DFT results

scandium hafnium gold silicide ScHfAu4Si2 in #38, in the unit cell of ScHfPt4Si2; HSE06 hybrid DFT; electronic density of states near the Fermi level (within about 0.2 eV): 0.208 states/eV per atom
cobalt gallium germanide CoGaGe in #129; PBEsol+SOC; electronic density of states near the Fermi level (within about 0.2 eV): 0.423 states/eV per atom; highest spin magnetic moment among all atomic sites: 0.499 Bohr magnetons; largest absolute orbital contribution to an atom's magnetic moment: 0.027 Bohr magnetons
zirconium selenide Zr3Se2 in #139, at 1.5 gigapascals; r2SCAN+D3(BJ)-ATM; electronic density of states near the Fermi level (within about 0.2 eV): 0.326 states/eV per atom
Pt2Cu2Al intermetallic in #166; mBEEF; electronic density of states near the Fermi level (within about 0.2 eV): 0.554 states/eV per atom
ordered Hf0.2Ti0.8N in #71; DFT-LDA; electronic density of states near the Fermi level (within about 0.2 eV): 0.412 states/eV per atom
YLu2Ag3 in P4/mmm; DFT (PBEsol); electronic density of states near the Fermi level (within about 0.2 eV): 0.544 states/eV per atom
CaCrRh2 intermetallic in #123, at 3 gigapascals; DFT (PBEsol); electronic density of states near the Fermi level (within about 0.2 eV): 0.781 states/eV per atom; average Fermi velocity: 3.236 10⁵ m/s; DOS spin polarization near E_F: 35.36 %; highest spin magnetic moment among all atomic sites: 1.870 Bohr magnetons; magnetocrystalline anisotropy energy E_MCA (positive favors an easy axis): 0.067 meV per atom; MAE density (easy axis if positive): 0.695 MJ/m³
Mg6CuGa2 intermetallic in #189; MS2; electronic density of states near the Fermi level (within about 0.2 eV): 0.376 states/eV per atom
BiSc4SeTe2 in #139; SOGGA; electronic density of states near the Fermi level (within about 0.2 eV): 0.523 states/eV per atom
barium technetium sulfide Ba2TcS4 in #139; TM; electronic density of states near the Fermi level (within about 0.2 eV): 0.473 states/eV per atom
AsBa2InP in #11, at 0.5 gigapascals; r2SCAN meta-GGA; electronic density of states near the Fermi level (within about 0.2 eV): 0.407 states/eV per atom
Ca2MgRh2 in Immm; r2SCAN meta-GGA; electronic density of states near the Fermi level (within about 0.2 eV): 0.441 states/eV per atom; shear modulus (VRH average): 29.97 GPa; Young's modulus (Voigt–Reuss–Hill average): 78.39 GPa; isotropic Poisson ratio (VRH): 0.308; longitudinal sound velocity v_l (polycrystalline): 4.722 km/s; transverse elastic wave velocity in the polycrystal: 2.488 km/s
titanium iron germanide TiFeGe in #194; WC; electronic density of states near the Fermi level (within about 0.2 eV): 0.918 states/eV per atom
W3Pt intermetallic in #223; r2SCAN meta-GGA; electronic density of states near the Fermi level (within about 0.2 eV): 0.874 states/eV per atom
hafnium vanadium antimonide Hf6VSb2 in #189; LAK; electronic density of states near the Fermi level (within about 0.2 eV): 0.707 states/eV per atom
As3PbPd4Sr2 in #115, -1.5% (110) biaxial strain; r2SCAN meta-GGA; electronic density of states near the Fermi level (within about 0.2 eV): 0.524 states/eV per atom; avg. in-plane stress (+ = tension): -1.667 GPa